formula; system; theory; remark; result
H-transfer step from adsorbed CHCHCHCHCHC to the Ni(111) surface, CHCHCHCHCHC* → CHCHCCHCHC* + H*; -; r2SCAN+rVV10//rev-vdW-DF2; the same calculation in rev-vdW-DF2 missed its lab check; activation barrier from the adsorbed reactant 0.71 eV
H-covered Ge(001)-2×1, with its top layer of Si; "band of the bend of H bonded to two Si (mixed with the bend of SiH bonded to two Ge; the higher in wavenumber of 2 such; one mode per cell) at the reacting site after the step H* + H* → H2(g) (with both atoms from the first of two neighbouring top atoms that aren't dimerised (SiH-H and SiH-H); each site atom also has an outer H), 2.6 nm² cell"; r2SCAN+rVV10; the product may have lower forms; "harmonic wavenumber 770 cm-1; harmonic wavenumber with D in place of H 567 cm-1"
Si4O5N2 glass; one Ar atom, diffusion bottleneck of a single cell, in an Si7N3O4 ring, centered 2.16 Å from the closest atom of the guest-free glass, closest contact d(Ar–O) = 2.50 Å; r2SCAN+rVV10; a learned potential made the glass; "length of the hop over the barrier 7.7 Å; largest net move of an atom of the glass in the hop over the barrier 0.2 Å; barrier of that single hop from its shallower side (at coarser settings) 2.08 eV; barrier of that single hop from its deeper side (at coarser settings) 2.45 eV"
A-type La2O3; Ta in an interstitial position; DD-RSH-CAM; "a lower state may be missing; spin-orbit coupling matters here, and is left out; less sure for a partly filled d or f shell; r2SCAN misplaces the host's 4f levels; an unsure finite-size correction; the host's gap may be too wide; this method missed its lab check"; "transition level above valence band (+5/+3) 4.06 eV; transition level below conduction band (+5/+3) 2.22 eV"